{"formula": "wurtzite magnesium selenide", "experiment": "a = 4.145, c = 6.723 Å (hexagonal); MgSe (cubic): density = 4.2 g/cm³", "xc": "PBEsol", "density [g/cm³]": 3.280, "mean distance to the nearest neighbour [Å]": 2.569, "lattice constant a [Å]": 4.220, "lattice constant c [Å]": 6.781, "mean distance from the Mg site to its 4 nearest neighbours [Å]": 2.571}
{"formula": "cubic Ca2TiPbO6", "sg": "Fm-3m", "xc": "PBE", "density [g/cm³]": 5.344, "mean distance to the nearest neighbour [Å]": 2.145, "lattice constant a [Å]": 8.123, "mean distance from the Ca site to its 12 nearest neighbours [Å]": 2.873}
{"formula": "ZnSnO2", "sg": "P4mm", "xc": "r2SCAN+D3(BJ)", "theoretical smallest direct gap [eV]": 2.053}
{"formula": "Al3NPAs", "sg": "P3m1", "case": "+1.5% uniaxial strain along [0001]", "xc": "vdW-DF-cx", "energy relative to the unstrained cell [meV/atom]": 1.993, "uniaxial stress, positive in tension [GPa]": 2.521}
{"formula": "monoclinic Zr2Si3O10", "sg": "C2", "xc": "MACE-MPA-0 (machine-learned potential)", "remark": "without LO-TO splitting", "highest zone-center phonon frequency [cm⁻¹]": 1025}
{"formula": "monoclinic K3Mn2O2F7", "sg": "C2/c", "xc": "PBE+U", "largest spin moment on one atom [μB]": 2.820}
{"formula": "cubic Cs2ScTlCl6", "sg": "Fm-3m", "case": "ε_biax = -0.8% in the (001) plane", "xc": "HSE06", "theoretical band gap [eV]": 4.47}
{"formula": "orthorhombic dicesium trisulfide (Cs2S3)", "sg": "Cmc21", "xc": "HSE06", "theoretical band gap [eV]": 2.41}